CuHg2AlSe4 (copper mercury aluminum selenide) (I-4, No. 82), antisite mercury on the copper sublattice; HSE06; charge-state transition level (+/0) referenced to the VBM: 0.87 eV; charge-state transition level (+/0) under the CBM: 0.00 eV
Li8N2Se (I41md, No. 109), fluorine at the selenium position; r2SCAN with HSE06 band edges; charge-state transition level (+/0) referenced to the VBM: 1.76 eV; charge-state transition level (+/0) under the CBM: 1.24 eV; charge-state transition level (0/-) referenced to the VBM: 2.60 eV; charge-state transition level (0/-) under the CBM: 0.40 eV
BiB2O4F (P32, No. 145), antisite fluorine on the oxygen sublattice, Wyckoff position 3a (0.15, 0.59, 0.31); r2SCAN with HSE06 band edges (remark: further charges may be stable); charge-state transition level (+/-) referenced to the VBM: 4.29 eV; charge-state transition level (+/-) under the CBM: 1.66 eV
Hg2ZnTe3 (Cc), Al on Zn's site; HSE06 (remark: further charges may be stable); charge-state transition level (+/0) referenced to the VBM: 0.66 eV; charge-state transition level (+/0) under the CBM: 0.00 eV
MnAlTe4 (manganese aluminum telluride) (P2/m, No. 10); r2SCAN+rVV10; E_exf: 19.9 meV/Å²; E_exf: 86 meV atom⁻¹; interlayer binding energy for an energetically more favourable stacking: 22.1 meV/Å²; Fermi-level DOS of the isolated layer: 0.29 per eV per atom; work function of the layer: 5.34 eV
Ag2F5 (silver fluoride) (P-1, No. 2), (0 0 1) surface, F-terminated, with F and F beneath, from the bulk band edges; HSE06; ionization potential: 10.25 eV
Mg3Ta6O11 (P-3m1), (0001) surface, ending in half a plane of Mg over Mg and 3 O; r2SCAN; E_vac − EF: 3.32 eV
LiTa3O8 (lithium tantalum oxide) (C2/c, No. 15), hydrogen interstitial; r2SCAN with HSE06 band edges (remark: further charges may be stable); charge-state transition level (+/-) referenced to the VBM: 4.60 eV; charge-state transition level (+/-) under the CBM: 0.34 eV